At the HSE06 level, a neutral S vacancy (site 2 of 2) in orthorhombic SrAl2S4 (Cccm) (28-atom simulation cell, with respect to the elemental phases) (remark: doubtful: it includes the strain energy of another functional's geometry) shows a formation energy E_f of 3.88 eV.

According to HSE06, a neutral Se vacancy (site 1 of 2) in monoclinic Sn5GeSe6 (C2/m) (36-atom simulation cell, with respect to the elemental phases) (remark: doubtful: it includes the strain energy of another functional's geometry) has a formation energy E_f of 1.95 eV.

At the r2SCAN+SOC level, an orthorhombic TcP3(010) slab (Pnma) (d_slab = 6.1 Å) (remark: doubtful: it includes the strain energy of another functional's geometry) shows a surface energy per unit area of 1.59 J/m^2.

According to PBEsol, MgBeSi2As3P (P1) has a ΔE_f of -0.23 eV atom⁻¹.

According to HSE06, a substitutional As impurity at the Si site in tetragonal ZrCoSi (P4/nmm) (1 out of 8) has a ΔE_sub of -0.30 eV.

At the HSE06 level, the (111) surface of Hf2Ru6C (Fm-3m) (4.6 Å film) shows a DOS within ~0.2 eV of E_F of 0.803 states/eV per atom.

At the RS-DDH level, triclinic In3AsS3 (P1) shows a theoretical max. energy gap near E_F of 1.280 eV and a theoretical gap between the highest occupied and lowest unoccupied levels of 1.280 eV.

According to r2SCAN+SOC, an orthorhombic Hf3Ti2In(010) slab (Cmmm) (d_slab = 6.6 Å) has a DOS within ~0.2 eV of E_F of 1.921 states/eV per atom.